First-principles data

r2SCAN+rVV10 run on YbTe2 (P4/nmm) finished: volume per atom = 29.0 Å³ per atom
r²SCAN run on Ho9Ti6TaO28 (P1, #1) finished: volume per atom = 12.0 Å³ per atom